As measured, CdSe (hexagonal, P63mc) has a formation enthalpy of -144.8 kJ/mol (298 K). Calculations on cubic CdSe (space group Fm-3m, cubic) with r2SCAN yield a formation energy of -0.66 eV/atom.

With r²SCAN with HSE06 band edges, we obtain for Vac(O) in tetragonal Ba2YHO3 (space group P4/nmm, tetragonal) (Wyckoff position 2c at (0.25, 0.25, 0.92)) an emission width at 300 K (hole capture at charge +1) of 0.64 eV.

With r²SCAN with HSE06 band edges, we obtain for Ni on Pb's site in Pb2B2O5 (space group P1) (site 1a at 0.75 0.49 0.17, in the growth that favours it most) a formation energy with Fermi level at valence band top (charge +4) of 0.41 eV, a formation energy with Fermi level at valence band top (charge +2) of 0.57 eV, a formation energy with Fermi level at valence band top (charge +1) of 0.37 eV, a formation energy with Fermi level at valence band top (charge 0) of 1.00 eV, a formation energy with Fermi level at valence band top (charge -1) of 4.01 eV and a formation energy with Fermi level at valence band top (charge -2) of 8.08 eV.

Calculations on migration of the Au interstitial in GaP (singly negative) with HSE06 yield a migration barrier (in all three dimensions) of 1.19 eV.

With r2SCAN, we obtain for the (011) surface of monoclinic CuNb2O6 (space group P21/c) (ending in O over O, Nb, O, NbO, 2 O, O and Nb, from the bulk band edges) an ionization potential of 8.19 eV.

With r2SCAN, we obtain for the (110) surface of AgAlSeS (space group Cc) (ending in Se over Al, from the bulk band edges) an ionization potential of 6.20 eV.

Calculations on the (0 0 1) surface of orthorhombic Cu3Mo2O9 (space group Pnma, orthorhombic) (outermost layer O, subsurface O and Mo, from the bulk band edges) with HSE06 yield an ionization potential of 9.29 eV.

With r2SCAN, we obtain for the (0 0 1) surface of orthorhombic CaRuZn (space group Imma, orthorhombic) (outermost layer half a layer of Zn, subsurface Ca) an outer atoms move out from slab middle (Zn) of -0.34 Å.